Simulation summary

harmonic transition-state theory on r2SCAN+rVV10//rev-vdW-DF2 run on reaction Ni(acac)2* → Ni(acac)* + acac* on Ni/Si-terminated NiSi(111) precovered with 7.8 Ni per nm², 1.54 nm² cell, acac: acetylacetonate (remark: the same calculation in rev-vdW-DF2 missed its lab check on clean surfaces' barriers; the surface itself rearranges; DFT didn't follow the whole path; may be too fast, as any rise to the separated fragments isn't counted) finished: log10 of the forward rate constant in s⁻¹ at 200 °C = 0.8, log10 of the forward rate constant in s⁻¹ at 300 °C = 3.0, log10 of the forward rate constant in s⁻¹ at 400 °C = 4.6, log10 of the reactive uptake coefficient per gas-surface collision at T = 300 °C = 0.0
harmonic transition-state theory on RPBE//rev-vdW-DF2 run on Si₃H₈* → SiH₃SiH₂* + SiH₃* on tetragonal MoSi₂(112) (Si-terminated) with 6.5 Br/nm² preadsorbed, slab cell with a surface area of 1.24 nm² (remark: the surface itself rearranges; the layer has a lower arrangement that the search missed; the barrier may be too high, as the path starts above the reactants' lowest state; the layer rearranges into a higher form than its reference, and a lower one may exist; the reactant is unbound in this method, so this means little) finished: log10 of the forward rate constant in s⁻¹ at 200 °C = -21.0, log10 of the forward rate constant in s⁻¹ at 300 °C = -15.4, log10 of the forward rate constant in s⁻¹ at 400 °C = -11.5
harmonic transition-state theory on RPBE//rev-vdW-DF2 run on Si₂Cl₆* → 2 SiCl₃* over Si-precovered, Si-terminated NbSi₂(101̄2) at an extra Si density of 13.7 nm⁻², slab cell with a surface area of 1.53 nm² (remark: the layer has a lower arrangement that the search missed; DFT didn't follow the whole path; may be too fast, as any rise to the separated fragments isn't counted; the reactant is unbound in this method, so this means little) finished: log10 of the forward rate constant in s⁻¹ at 200 °C = 2.6, log10 of the forward rate constant in s⁻¹ at 300 °C = 4.3, log10 of the forward rate constant in s⁻¹ at 400 °C = 5.5
harmonic transition-state theory on rev-vdW-DF2 run on the reaction SiHBr3* → SiBr3* + H* on Si-terminated ZrSi2(021) (axes c < a < b) (remark: this method missed its lab check on barriers) finished: log10 of the forward rate constant in s⁻¹ at 200 °C = 11.6, log10 of the forward rate constant in s⁻¹ at 300 °C = 11.8, log10 of the forward rate constant in s⁻¹ at 400 °C = 11.8, log10(k_rev/s⁻¹) at 300 °C, per site at unit coverages = -0.1, log10 of the reactive uptake coefficient per gas-surface collision at T = 300 °C = -1.0
harmonic transition-state theory on r2SCAN+rVV10//rev-vdW-DF2 run on the reaction Ru(acac)2(CO)2* → Ru(CH3C(O)CHC(CH2)O)(acac)(CO)2* + H* on Ru(10-15) precovered with 5.9 NH per nm², 1.69 nm² cell, acac: acetylacetonate (remark: the same calculation in rev-vdW-DF2 missed its lab check on clean surfaces' barriers; the search may have missed a lower arrangement of the layer; may be too fast, as any rise to the separated fragments isn't counted) finished: log10 of the forward rate constant in s⁻¹ at 200 °C = 5.9, log10 of the forward rate constant in s⁻¹ at 300 °C = 7.1, log10 of the forward rate constant in s⁻¹ at 400 °C = 7.9, common logarithm of the reaction probability per surface collision from the gas phase at 300 °C, layer blocking not included = 0.0
harmonic transition-state theory on optB88-vdW//rev-vdW-DF2 run on surface reaction CHCHCCHCHC_ads → CHCHCCHCH_ads + C_ads over Rh(100) (remark: the same calculation in rev-vdW-DF2 missed its lab check on barriers) finished: log10 of the forward rate constant in s⁻¹ at 200 °C = 4.8, log10 of the forward rate constant in s⁻¹ at 300 °C = 6.2, log10 of the forward rate constant in s⁻¹ at 400 °C = 7.3, log10(k_rev/s⁻¹) at 300 °C, per site at unit coverages = 0.3
harmonic transition-state theory on rev-vdW-DF2 run on the reaction Al(CH3)2* + ZrF4* → Al(CH3)2F* + ZrF3* on Al-terminated D023-ZrAl3(110) (remark: this method missed its lab check on barriers; the saddle has no imaginary mode on a rigid slab) finished: lg(kf/s⁻¹) at 200 °C, site-normalised, unit coverages = 5.9, lg(kf/s⁻¹) at 300 °C, site-normalised, unit coverages = 7.2, lg(kf/s⁻¹) at 400 °C, site-normalised, unit coverages = 8.0, log10(k_rev/s⁻¹) at 300 °C, per site at unit coverages = 11.1
harmonic transition-state theory on optB88-vdW//rev-vdW-DF2 run on decomposition of chemisorbed or physisorbed CH₃NH to surface-bound CH₂NH and H on Al/Ru-terminated RuAl(110) (remark: the same calculation in rev-vdW-DF2 missed its lab check on barriers) finished: log10 of the forward rate constant in s⁻¹ at 200 °C = 8.2, log10 of the forward rate constant in s⁻¹ at 300 °C = 9.0, log10 of the forward rate constant in s⁻¹ at 400 °C = 9.5, log10(k_rev/s⁻¹) at 300 °C, per site at unit coverages = 5.3
harmonic transition-state theory on r2SCAN+rVV10//rev-vdW-DF2 run on reaction Cu(Cp)* → Cu* + (Cp)* on Cu(111) (remark: the same calculation in rev-vdW-DF2 missed its lab check on barriers) finished: log10 of the forward rate constant in s⁻¹ at 200 °C = 7.6, log10 of the forward rate constant in s⁻¹ at 300 °C = 8.4, log10 of the forward rate constant in s⁻¹ at 400 °C = 9.0, log10(k_rev/s⁻¹) at 300 °C, per site at unit coverages = 9.6
harmonic transition-state theory on RPBE//rev-vdW-DF2 run on surface step SiH₂OC(CH₃)(CHC(CH₃)(O))* → SiHOC(CH₃)(CHC(CH₃)(O))* + H* on the Pt(111) surface (remark: the saddle is mainly another motion than the bond's breaking) finished: log10 of the forward rate constant in s⁻¹ at 200 °C = 11.9, log10 of the forward rate constant in s⁻¹ at 300 °C = 12.0, log10 of the forward rate constant in s⁻¹ at 400 °C = 12.2, log10(k_rev/s⁻¹) at 300 °C, per site at unit coverages = 2.6
harmonic transition-state theory on rev-vdW-DF2 run on the reaction MoO2(acac)2* → MoO2(acac)* + acac* on Mo(321) precovered with 16.2 B per nm², 1.67 nm² cell, acac: acetylacetonate (remark: this method missed its lab check on clean surfaces' barriers; the barrier may be too high, as the path starts above the reactants' lowest state; may be too fast, as any rise to the separated fragments isn't counted) finished: log10 of the forward rate constant in s⁻¹ at 200 °C = -2.6, log10 of the forward rate constant in s⁻¹ at 300 °C = 0.0, log10 of the forward rate constant in s⁻¹ at 400 °C = 1.8, log10 of the reactive uptake coefficient per gas-surface collision at T = 300 °C = 0.0
harmonic transition-state theory on RPBE//rev-vdW-DF2 run on cleavage of CH₄* into CH₃* and H* on CoSi(100) with Co/Si termination and 6.8 preadsorbed CH₃ per nm², slab cell with a surface area of 1.17 nm² (remark: the reactant is unbound in this method, so this means little) finished: log10 of the forward rate constant in s⁻¹ at 200 °C = -4.1, log10 of the forward rate constant in s⁻¹ at 300 °C = -1.6, log10 of the forward rate constant in s⁻¹ at 400 °C = 0.2
harmonic transition-state theory on optB88-vdW//rev-vdW-DF2 run on the reaction Hf(CH3O)(MeCp)2(NH)* → Hf(MeCp)2(NH)* + CH3O* on Hf/N-terminated HfN(100) (remark: the same calculation in rev-vdW-DF2 missed its lab check on barriers; the barrier may be too low, as DFT didn't follow the whole path) finished: log10 of the forward rate constant in s⁻¹ at 200 °C = -1.1, log10 of the forward rate constant in s⁻¹ at 300 °C = 1.3, log10 of the forward rate constant in s⁻¹ at 400 °C = 3.0
harmonic transition-state theory on rev-vdW-DF2 run on reaction Si2H6* → 2 SiH3* on Si-terminated PtSi(011) (axes b < a < c) precovered with 15.8 Si per nm², slab cell with a surface area of 1.58 nm² (remark: this method missed its lab check on clean surfaces' barriers; the search may have missed a lower arrangement of the layer) finished: log10 of the forward rate constant in s⁻¹ at 200 °C = 1.4, log10 of the forward rate constant in s⁻¹ at 300 °C = 3.2, log10 of the forward rate constant in s⁻¹ at 400 °C = 4.5, log10 of the reactive uptake coefficient per gas-surface collision at T = 300 °C = -8.3
harmonic transition-state theory on RPBE//rev-vdW-DF2 run on elementary step cyclo[CH(SiH)CHCHCHCH]* → cyclo[CH(Si)CHCHCHCH]* + H* on the Si/Ti-terminated Ti₅Si₃(0001) surface (remark: the program warned about an electronic state; the barrier may be too low, as DFT didn't follow the whole path; the barrier may be far too high, as the path may not begin at the reactant's lowest pose) finished: log10 of the forward rate constant in s⁻¹ at 200 °C = 7.2, log10 of the forward rate constant in s⁻¹ at 300 °C = 8.3, log10 of the forward rate constant in s⁻¹ at 400 °C = 9.1, log10(k_rev/s⁻¹) at 300 °C, per site at unit coverages = 0.6
harmonic transition-state theory on rev-vdW-DF2 run on the reaction cyclo[CCH2CH2CHCHCHCH2CH]* + O* → cyclo[CCH2CH2CCHCH2CHCH]* + OH* on Ir(100) (remark: this method missed its lab check on barriers) finished: lg(kf/s⁻¹) at 200 °C, site-normalised, unit coverages = 6.4, lg(kf/s⁻¹) at 300 °C, site-normalised, unit coverages = 7.4, lg(kf/s⁻¹) at 400 °C, site-normalised, unit coverages = 8.2, log10(k_rev/s⁻¹) at 300 °C, per site at unit coverages = 3.7